First-principles data

InGaN2 in I-42d, (001) surface by r2SCAN (remark: may be polar) => surface energy 2.28 J/m2